First-principles data

According to DFT-PBEsol, wurtzite beryllium telluride (under 4 GPa) has a lowest Γ-point phonon frequency excluding acoustic modes (imaginary reported as negative) of 63.05 cm-1, an average lattice thermal conductivity at room temperature of 77.48 W/m-K, a lattice contribution to the thermal conductivity normal to the c axis at room temperature of 79.06 W/m-K, a κ_L along the c axis at room temperature of 74.33 W/m-K and an average κ_L at room temperature (isotopically pure) of 130.2 W/m-K.
At the DFT-HSE06 level, wurtzite zinc oxide in P6_3mc (biaxially strained by -3% in the (10-10) plane, cell otherwise fixed) shows a lowest Γ-point phonon frequency excluding acoustic modes (imaginary reported as negative) of 89.19 cm-1.
According to DFT-PBEsol, trigonal Cd3Se2Te in P3m1 (biaxially strained by +3% in the (0001) plane, cell otherwise fixed) has a lowest Γ-point phonon frequency excluding acoustic modes (imaginary reported as negative) of 20.62 cm-1.
At the DFT-PBEsol level, delafossite CuScO2 in R-3m shows a lowest Γ-point phonon frequency excluding acoustic modes (imaginary reported as negative) of 132.1 cm-1, an average lattice thermal conductivity at room temperature of 17.32 W/m-K, a lattice contribution to the thermal conductivity normal to the c axis at room temperature of 15.65 W/m-K, a κ_L along the c axis at room temperature of 20.64 W/m-K and an average κ_L at room temperature (isotopically pure) of 17.57 W/m-K.
At the MACE-MPA-0 (machine-learned potential) level, EuSb2O4I in P4/mmm shows a lowest Γ-point phonon frequency excluding acoustic modes (imaginary reported as negative) of 49.15 cm-1.
At the DFT-HSE06 level, orthorhombic AlZn2SrSi in Imm2 shows a lowest Γ-point phonon frequency excluding acoustic modes (imaginary reported as negative) of 103.5 cm-1.
According to DFT-r2SCAN, rhombohedral Cd5S2Se2Te in R3m has a lowest Γ-point phonon frequency excluding acoustic modes (imaginary reported as negative) of 38.29 cm-1.
At the DFT-r2SCAN level, orthorhombic AgMgCsTe2 in Cmme shows a lowest Γ-point phonon frequency excluding acoustic modes (imaginary reported as negative) of -27.49 cm-1, a ⟨ε_∞⟩ of 4.882 and an orientationally averaged refractive index in the long-wavelength limit of 2.209.
According to rVV10, monoclinic Sc2AsPSe8 in C2 has a lowest Γ-point phonon frequency excluding acoustic modes (imaginary reported as negative) of 37.94 cm-1.
At the optPBE-vdW level, CaF2-type nickel disilicide ((110) in-plane biaxial strain of +0.75%) shows a lowest Γ-point phonon frequency excluding acoustic modes (imaginary reported as negative) of 274.7 cm-1.
According to DFT (LDA), Heusler AlRh2Hf has a lowest Γ-point phonon frequency excluding acoustic modes (imaginary reported as negative) of 158.2 cm-1.
At the SevenNet-0 (machine-learned potential) level, cubic TcLiF6 in Fm-3m shows a lowest Γ-point phonon frequency excluding acoustic modes (imaginary reported as negative) of -59.87 cm-1.
At the DFT-PBEsol level, monoclinic CuMgKS2 in P2/c (under 4.5 GPa) shows a lowest Γ-point phonon frequency excluding acoustic modes (imaginary reported as negative) of 24.13 cm-1.
According to HISS, InNbCu4 in F-43m has a lowest Γ-point phonon frequency excluding acoustic modes (imaginary reported as negative) of 54.79 cm-1.
At the DFT (LDA) level, orthorhombic calcium peroxide (CaO2) in Cmcm (remark: doubtful: it relaxed to a cell whose proportions differ from the given one's by over 8%) shows a lowest Γ-point phonon frequency excluding acoustic modes (imaginary reported as negative) of -40.55 cm-1.
At the DFT-r2SCAN level, rhombohedral Al3Ga2P3As2 in R3m shows a lowest Γ-point phonon frequency excluding acoustic modes (imaginary reported as negative) of 53.74 cm-1.
According to DFT-PBEsol, orthorhombic ordered Mg0.5Zn0.5S in Pna2_1 has a lowest Γ-point phonon frequency excluding acoustic modes (imaginary reported as negative) of 70.70 cm-1, a ⟨ε_∞⟩ of 4.984 and an orientationally averaged refractive index in the long-wavelength limit of 2.232.
At the DFT-r2SCAN level, hexagonal magnesium boron nitride (uniaxial strain ε = -1.5% along [1-100]) shows a lowest Γ-point phonon frequency excluding acoustic modes (imaginary reported as negative) of 52.07 cm-1, a ⟨ε_∞⟩ of 3.833 and an orientationally averaged refractive index in the long-wavelength limit of 1.958.
According to DFT-HSE06, monoclinic ZnCd3S3Te in Pm ((010) in-plane biaxial strain of -1%) has a lowest Γ-point phonon frequency excluding acoustic modes (imaginary reported as negative) of 43.12 cm-1.
According to DFT-PBEsol, tetragonal AlAu8 in I4/mmm has a lowest Γ-point phonon frequency excluding acoustic modes (imaginary reported as negative) of 49.18 cm-1.
At the DFT-PBEsol level, orthorhombic Al2Cu3Ni in Cmmm shows a lowest Γ-point phonon frequency excluding acoustic modes (imaginary reported as negative) of 141.6 cm-1.
According to DFT-PBEsol, Rb2Ag2ThO4 in C2/m has a lowest Γ-point phonon frequency excluding acoustic modes (imaginary reported as negative) of 49.03 cm-1, a ⟨ε_∞⟩ of 4.445 and an orientationally averaged refractive index in the long-wavelength limit of 2.108.
According to DFT-PBEsol, rhombohedral Zn3CaSeTe3 in R3m ((0001) in-plane biaxial strain of +1.6%) has a lowest Γ-point phonon frequency excluding acoustic modes (imaginary reported as negative) of 20.25 cm-1.
According to DFT-PBEsol, rhombohedral CuYSe2 in R-3m has a lowest Γ-point phonon frequency excluding acoustic modes (imaginary reported as negative) of 53.75 cm-1.
At the DFT-PBEsol level, orthorhombic yttrium niobate (YNbO4) in Cmc2_1 (at the lattice parameters of LaNbO4) shows a lowest Γ-point phonon frequency excluding acoustic modes (imaginary reported as negative) of -25.48 cm-1, a ⟨ε_∞⟩ of 5.176 and an orientationally averaged refractive index in the long-wavelength limit of 2.275.
At the DFT-r2SCAN level, tetragonal ordered Mg0.4Zn0.6Te in I-4m2 (+1.5% [110] uniaxial strain, lateral dimensions fixed) shows a lowest Γ-point phonon frequency excluding acoustic modes (imaginary reported as negative) of 35.46 cm-1, a ⟨ε_∞⟩ of 6.554 and an orientationally averaged refractive index in the long-wavelength limit of 2.560.
At the DFT-PBEsol level, orthorhombic indium vanadate (InVO4) in Cmcm ((100) in-plane biaxial strain of +0.75%) shows a lowest Γ-point phonon frequency excluding acoustic modes (imaginary reported as negative) of 102.6 cm-1, a ⟨ε_∞⟩ of 4.148 and an orientationally averaged refractive index in the long-wavelength limit of 2.037.
At the DFT-r2SCAN level, tetragonal Au3PdTa2 in P4mm shows a lowest Γ-point phonon frequency excluding acoustic modes (imaginary reported as negative) of 66.13 cm-1.
According to DFT-r2SCAN, Cu2ZnIn2Se5 in Cm (on the lattice of Cu2CdIn2Se5) has a lowest Γ-point phonon frequency excluding acoustic modes (imaginary reported as negative) of 44.06 cm-1.
At the DFT-PBEsol level, orthorhombic InAlRaTe4 in I222 shows a lowest Γ-point phonon frequency excluding acoustic modes (imaginary reported as negative) of 21.30 cm-1.
At the HISS level, Ti3Zn2Ga in P4/mmm shows a lowest Γ-point phonon frequency excluding acoustic modes (imaginary reported as negative) of 104.1 cm-1.
At the DFT-PBEsol level, tetragonal Ba2NaSbO in P4/mmm shows a lowest Γ-point phonon frequency excluding acoustic modes (imaginary reported as negative) of 52.23 cm-1.